Computed values

crystal, case, functional, remark, result
distorted bare cubic TaN(100) surface, "reaction [C2H3O2]* + MoO2Cl2 → Cl* + [C2H3O2]MoO2Cl* at a full inhibitor layer of acetic acid (bound by AcOH → C2H3O2* + ½ H2; 5.2 per nm²), in-plane cell area 1.54 nm², pressure of the gas 10 Pa", transition-state theory on rev-vdW-DF2//r2SCAN+rVV10, "not checked against measurements; an unconfirmed saddle; the adsorbed precursor is ionized, so this holds only at about one per cell; the ideal slab's distortion is peculiar to this cell; with estimated vibrations", "kB T² d ln k/dT for the reaction from the adsorbed state at 400 °C 1.35 eV; log10 of the rate constant from the adsorbed state in s⁻¹ at 400 °C 0.6; log10(forward TOF / s⁻¹) at 400 °C, without the back reaction -6.4"
clean (110) surface of molybdenum, "reaction MoF6 → MoF5* + F* at a full inhibitor layer of 3-hexyne (bound by hexyne → C6H9* + ½ H2; 3.3 per nm²), in-plane cell area 1.54 nm², pressure of the gas 10 Pa", transition-state theory on optB88-vdW//r2SCAN+rVV10, "not checked against measurements; from a constrained structure, not a true saddle; the adsorbed precursor is ionized, so this holds only at about one per cell; the rate leaves out the wait in a deeper state, so may be far too fast; the top may be a constrained point on the way into the layer; with estimated vibrations", "kB T² d ln k/dT for the reaction from the adsorbed state at 400 °C 0.96 eV; log10(forward TOF / s⁻¹) at 400 °C, without the back reaction 3.3"
bare Ru(0001), "reaction Hf(NMe2)4 → C8H23HfN4* + H* (by C-H scission; Hf(NMe2)4 = tetrakis(dimethylamido)hafnium) at a full inhibitor layer of benzenethiol (bound by PhSH → C6H5S* + ½ H2; 1.9 per nm²), 1.57 nm² cell, gas at 10 Pa", transition-state theory on rev-vdW-DF2//r2SCAN+rVV10, "not checked against measurements; the inhibitors move aside, over an unknown barrier; with estimated vibrations", kB T² d ln k/dT for the reaction from the adsorbed state at 250 °C 0.55 eV; log10 of the rate constant from the adsorbed state in s⁻¹ at 250 °C 3.3; log10 of the back-reaction rate constant in s⁻¹ at 250 °C 10.3; log10 of the reaction probability per surface collision at 250 °C -9.9
hydroxylated h-La2O3(0001) with 10.0 OH nm⁻², "reaction O-H* + HfCl4 → O-HfCl3* + HCl at a full inhibitor layer of aniline (bound by aniline + OH* → C6H6N* + H2O; 3.3 per nm²), less one molecule per cell,, in-plane cell area 1.20 nm², pressure of the gas 10 Pa", transition-state theory on optB88-vdW//r2SCAN+rVV10, "not checked against measurements; from a constrained structure, not a true saddle; the slab has a lower form; the surface has many forms, and lower ones may exist; the true top may be higher; with estimated vibrations", kB T² d ln k/dT for the reaction from the adsorbed state at 250 °C 0.61 eV; log10 of the rate constant from the adsorbed state in s⁻¹ at 250 °C 9.1; log10 of the reaction probability per surface collision at 250 °C 0.0
"Cu(100), with half a layer of Cl in fourfold hollows (c(2×2))", "reaction HfCl4 → HfCl4 (which only trades Cl with the surface, and is left with no bond to it), 1.01 nm² cell, gas at 10 Pa", transition-state theory on rev-vdW-DF2//r2SCAN+rVV10, this method missed its lab check on sticking probabilities, "kB T² d ln k/dT for the reaction from the adsorbed state at 250 °C 1.10 eV; log10 of the rate constant from the adsorbed state in s⁻¹ at 250 °C 0.8; log10(forward TOF / s⁻¹) at 250 °C, without the back reaction -8.7"
"methylated amorphous SiO2 (a model of SiOCH), with 2.8 Si-CH3 and 1.4 OH per nm², carrying the product of O-H* + CoCp2 → O-Co(C5H5)* + CpH", "reaction Co(C5H5)* + H2 → CoH* + CpH, in-plane cell area 1.45 nm², pressure of the gas 10 Pa", transition-state theory on HSE06-D3(BJ)//r2SCAN+rVV10, not checked against measurements; a spin crossing wasn't calculated; one patch of a glass that a learned potential made; the precursor's own reaction is doubtful; the slab may have a lower form, "kB T² d ln k/dT for the reaction from the adsorbed state at 250 °C 0.89 eV; log10 of the rate constant from the adsorbed state in s⁻¹ at 250 °C 3.5; log10 of the back-reaction rate constant in s⁻¹ at 250 °C 10.3; log10(forward TOF / s⁻¹) at 250 °C, without the back reaction -9.9"
a-HfO2 with an OH site density of 6.7 sites/nm², "reaction OH* + OctSH → C8H17S* + H2O (OctSH = 1-octanethiol), in-plane cell area 2.39 nm², pressure of the gas 10 Pa", transition-state theory on HSE06-D3(BJ)//r2SCAN+rVV10, r2SCAN+rVV10 missed its lab check on sticking probabilities; a lower path may exist; one patch of a glass that a learned potential made, kB T² d ln k/dT for the reaction from the adsorbed state at 250 °C 0.53 eV; log10 of the rate constant from the adsorbed state in s⁻¹ at 250 °C 7.1; log10 of the back-reaction rate constant in s⁻¹ at 250 °C 11.1; log10 of the reaction probability per surface collision at 250 °C 0.0
"Al2O3 (amorphous, 7.2 surface F per nm²)", "reaction F* + HfCl4 → Cl* + HfFCl3 at a full inhibitor layer of aniline (bound by aniline → aniline*; 0.9 per nm²), in-plane cell area 1.11 nm², pressure of the gas 10 Pa", transition-state theory on optB88-vdW//r2SCAN+rVV10, not checked against measurements; one patch of a glass that a learned potential made; the slab has a lower form; with estimated vibrations, kB T² d ln k/dT for the reaction from the adsorbed state at 250 °C 0.29 eV; log10 of the rate constant from the adsorbed state in s⁻¹ at 250 °C 10.3; log10 of the reaction probability per surface collision at 250 °C -0.1